Crystal  Symmetry  System  Method  Remark  Result  expt.
FeZrB glass (atomic ratio Fe:Zr:B = 61:15:24)  -  -  DFT (r2SCAN)  a learned potential made the glass; the density missed its lab check  mean coordination by solid-angle shells 11.840; mean bond length by solid-angle shells 2.55 Å  -
monoclinic Cu$_{2}$SiTe$_{3}$  Cc  Te$_\text{i}$  hybrid DFT (HSE06)  further charges may be stable  (2-/0) level relative to the valence band maximum 0.73 eV; (2-/0) level's depth below the conduction band minimum 0.14 eV  -
hexagonal lanthanum beryllium titanium sulfide La$_{3}$BeTiS$_{7}$  P6$_{3}$  -  DFT (r2SCAN)  -  mean-field ordering temperature 289 K; energy width of the spin-wave spectrum 395 meV; maximum magnon velocity 160 km s⁻¹  -
tetragonal MoCr$_{2}$Pt$_{9}$ intermetallic  P4/mmm  -  r²SCAN+SOC  -  anisotropy constant K -1.54 MJ/m³; MAE -0.87 meV per magnetic atom  -
monoclinic bismuth iridium oxide Bi$_{2}$IrO$_{6}$  Pc  -  DFT (r2SCAN)  -  EFG V$_{zz}$ (Ir) -30.8 ×10²¹ V/m²; asymmetry parameter of the electric field gradient at Ir 0.21; Ir quadrupolar coupling magnitude 607 MHz; frequency of the uppermost Ir NQR line 306 MHz  -
NiZrNb glass (atomic ratio Ni:Zr:Nb = 55:32:13)  -  -  DFT (r2SCAN)  a learned potential made the glass; the density missed its lab check  Young's modulus 89.617 GPa; mean coordination by solid-angle shells 12.030; mean bond length by solid-angle shells 2.79 Å  -
Fe2Rh5Sn  Pbam  -  r²SCAN+SOC  -  MAE 0.19 meV per magnetic atom; magnetic anisotropy field H$_{K}$ 1.4 T  -
VCrIr2  P4/mmm  -  DFT (r2SCAN)  -  EFG V$_{zz}$ (Ir) 11.3 ×10²¹ V/m²; asymmetry parameter of the electric field gradient at Ir 0.12; Ir quadrupolar coupling magnitude 223 MHz; frequency of the uppermost Ir NQR line 112 MHz  -
film of Bi(0001) on TiO$_{2}$(100) (rutile type)  -  -  r²SCAN+rVV10  this method failed a lab check: a work of adhesion's change between two substrates  interfacial work of separation 0.31 J m-2; work of adhesion W$_{ad}$ (at most 2γ_metal) 0.31 J m-2; contact angle θ 90 degrees  -
monoclinic strontium gallate  P2$_{1}$/c  O$_\text{i}$  r²SCAN with HSE06 band edges  further charges may be stable  zero-phonon line for hole capture in charge state -2 3.08 eV; lattice reorganization energy λ (h⁺ capture, initial q = -2) 1.23 eV; mean phonon energy of the q → q + 1 hole-capture transition with q = -2 44 meV; Huang–Rhys factor (lower bound) for hole capture in the -2 charge state 28.0; classical activation barrier to radiationless hole capture at a centre of charge -2 0.69 eV; PL band maximum ħω_max for radiative capture of a VBM hole in charge state -2 1.85 eV  -
cubic CuI(100)/tetragonal ZnSnAs$_{2}$(100) stack, lattice match 3  -  -  r²SCAN+rVV10 with HSE06 band edges  not checked against measurements  valence band lineup (CuI measured from ZnSnAs$_{2}$) -0.11 eV; conduction band lineup (CuI measured from ZnSnAs$_{2}$) 1.80 eV  -
orthorhombic Eu$_{2}$Pb intermetallic  Pnma  -  r²SCAN+U  -  critical temperature for antiferromagnetic order 120 K; mean-field ordering temperature 166 K; θ$_{CW}$ -7.3 K; energy width of the spin-wave spectrum 20 meV  Néel temperature = 42 K (PbCl2 type, upper of two susceptibility peaks, other at 32 K), Curie-Weiss temperature = -7 K (PbCl2 type)
tetragonal BiOI(001)/orthorhombic PtO$_{2}$(110) stack  -  -  r²SCAN+rVV10 with HSE06 band edges  this method missed its lab check  valence band lineup (BiOI measured from PtO$_{2}$) -0.39 eV; conduction band lineup (BiOI measured from PtO$_{2}$) -0.56 eV  -
Sr3SbBO3  P63/mmc  N on O's site  DD-RSH-CAM  further charges may be stable  (-/0) level relative to the valence band maximum 0.87 eV; (-/0) level's depth below the conduction band minimum 2.64 eV  -
monoclinic potassium iridium fluoride KIrF$_{5}$  C2/c  -  DFT (r2SCAN)  -  Ir quadrupolar coupling magnitude 248 MHz; frequency of the uppermost Ir NQR line 125 MHz  -
rhombohedral SrZr$_{4}$As$_{6}$O$_{24}$  R$\bar{3}$  electron transport  r²SCAN+SOC  -  max. power factor/τ (T = 300 K) 7.0 ×10¹⁰ W/(m K² s); max. power factor/τ (T = 600 K) 8.7 ×10¹⁰ W/(m K² s); max. power factor/τ (T = 900 K) 10 ×10¹⁰ W/(m K² s)  -
triclinic La$_{3}$IrAu intermetallic  P$\bar{1}$  -  DFT (r2SCAN)  -  EFG V$_{zz}$ (Ir) -13.7 ×10²¹ V/m²; asymmetry parameter of the electric field gradient at Ir 0.61; Ir quadrupolar coupling magnitude 269 MHz; frequency of the uppermost Ir NQR line 143 MHz; EFG V$_{zz}$ (Au) 15.6 ×10²¹ V/m²; asymmetry parameter of the electric field gradient at Au 0.64  -
hexagonal Sr$_{5}$P$_{3}$F  P6$_{3}$/mcm  -  HSE06+SOC  -  intrinsic σ/τ at 900 K 0.00071 ×10¹⁸ per Ω m s  -
PtSn2 on InAlAs2(001)  -  -  r²SCAN with HSE06 band edges  this method failed its lab check  electron injection barrier 0.57 eV; hole injection barrier 0.79 eV  -
monoclinic Au$_{2}$La$_{6}$CN  P2$_{1}$/c  -  DFT (r2SCAN)  -  EFG V$_{zz}$ (Au) 6.20 ×10²¹ V/m²; asymmetry parameter of the electric field gradient at Au 0.17; Au quadrupolar coupling magnitude 82.0 MHz; frequency of the uppermost Au NQR line 41.2 MHz  -
triclinic AuS$_{3}$Br  P1  197Au Mössbauer effect  r²SCAN+rVV10  -  Mössbauer quadrupole splitting of gold -4.48 mm/s; EFG V$_{zz}$ (Au) -41.9 ×10²¹ V/m²; asymmetry parameter of the electric field gradient at Au 0.21  -
AuHg3Br  R-3m  -  r²SCAN+rVV10  -  Hg quadrupolar coupling magnitude 372 MHz; frequency of the uppermost Hg NQR line 188 MHz  -
tetragonal MgMnCu$_{4}$Al$_{2}$ intermetallic  P4/mmm  -  r²SCAN+SOC  -  Mn orbital moment for magnetization along the c axis 0.008 μ_B; orbital moment per Mn atom (M ∥ a) 0.008 μ_B  -
tetragonal lutetium platinum silicide LuPt$_{2}$Si$_{2}$  I4/mmm  -  DFT (r2SCAN)  -  EFG V$_{zz}$ (Si) -0.51 ×10²¹ V/m²  -